Formula & Space group & System & Functional & Remark & Result \\
\hline
La7Fe2Pb & P4/mbm & - & PBE & - & largest spin moment on one atom 0.000 μB \\
Nb-Mo-Co compound Nb3MoCo8 & P-4m2 & at 6 GPa & PBE & - & volume 12.2 Å³ per atom \\
ordered Hg0.125Zn0.875Te & Pm & (010)-plane biaxial strain: +1.5% & PBE0@PBE & - & theoretical smallest direct gap 2.155 eV \\
Mg2HfZrO6 & I4/m & - & SevenNet-0 (machine-learned potential) & without LO-TO splitting & top optical phonon 895 cm⁻¹ \\
Li-La-Cd compound Li2LaCd & Fm-3m & constrained to the Li2LaIn lattice & PBE & - & bulk modulus 36 GPa \\
InBN2 & P3m1 & - & PBE & doubtful & mean electronic relative permittivity 8.238 \\
GaInSiO4 & C2/m & - & r2SCAN & - & mean distance from the In site to its 6 nearest neighbours 2.413 Å \\
hafnium zirconium niobium oxide Hf2ZrNbO8 & Pmm2 & uniaxially strained by +1.2% along [001] & MACE-MPA-0 (machine-learned potential) & - & volume 11.4 Å³ per atom \\
Mg2Cd2SeTe3 & Fmm2 & - & PBEsol & - & bulk modulus 41 GPa \\
AlGa5As6 & P31m & - & PET-MAD-S 1.6 (machine-learned potential) & - & energy of formation -0.46 eV per atom \\
strontium vanadium antimonide SrVSb2 & I4/mmm & - & PBEsol & not the ground state & density of states within about 0.2 eV of the Fermi level 0.647 states/eV per atom; spin polarisation near the Fermi level -17.61 %; largest spin moment on one atom 0.441 μB \\
Ge5C3 & P3m1 & - & LAK & doubtful: it includes the strain energy of another functional's geometry & energy of formation 0.61 eV per atom \\
ordered Mg0.4Zn0.6O & R3m & - & PBE & - & lattice constant a 3.269 Å; lattice constant c 39.93 Å; density 4.378 g/cm³; mean distance to the nearest neighbour 1.997 Å; shortest distance from Mg to its first shell of neighbours 1.986 Å; longest distance from Mg to its first shell of neighbours 1.998 Å \\
niobium manganese boride NbMnB4 & Pmmm & uniaxially strained by -1.5% along [010] & PBEsol & - & volume 8.3 Å³ per atom \\
BaSnO2 & P4mm & -2.25% biaxial strain in the (001) plane & PBE+D3 & - & volume 18.9 Å³ per atom \\
PbGeTi2O6 & P4/mmm & - & PBE+U & - & hole mass (harmonic mean over directions) 0.436 m_e \\